## decomposition of surface-bound MoHO2Br to surface-bound MoO2Br and hydrogen adatom on Mo(110)
rev-vdW-DF2 results
d(Mo–H) at the transition state for the bond being cleaved: 2.96 angstrom
ν_imag of the transition state (magnitude, slab frozen): 681 cm-1
net Bader charge of the adsorbate at the transition state: -2.32 e
change in forward activation energy on including zero-point energy: -0.05 eV